DFT (r2SCAN) run on glassy InGaZnO₄, Ga atom (neighbours O at 1.81, 1.84, 1.86 and 1.91 Å; nearest metal Zn at 3.10 Å; 2.97 Å from the defect) at interstitial H (charge 0; as H on metal; nearest metals Zn at 1.6 Å, In at 2.0 Å, Zn at 2.5 Å, Zn at 2.7 Å and Ga at 3.0 Å) (remark: a learned potential made the glass; the structure isn't a minimum in HSE06; this form is never the stable one in HSE06) finished: net s spin on the atom (in its PAW sphere) = -0.001 electrons, net p spin on the atom (in its PAW sphere) = -0.002 electrons, net d spin on the atom (in its PAW sphere) = 0.000 electrons
LAK on r2SCAN geometries run on non-crystalline In–Ga–Zn oxide with [In]:[Ga]:[Zn] = 2:3:1, In atom (neighbours O at 2.10, 2.13, 2.15, 2.20 and 2.33 Å; nearest metal Ga at 3.14 Å; 2.56 Å from the defect) at an O vacancy (charge +1; the missing O was bonded to 2 In and 1 Ga; nearest metals Ga at 1.6 Å, In at 2.5 Å, In at 2.6 Å, Zn at 2.9 Å and Ga at 2.9 Å) (remark: a learned potential made the glass; this form is never the stable one in HSE06) finished: net s spin on the atom (in its PAW sphere) = 0.018 electrons, net p spin on the atom (in its PAW sphere) = 0.020 electrons, net d spin on the atom (in its PAW sphere) = 0.010 electrons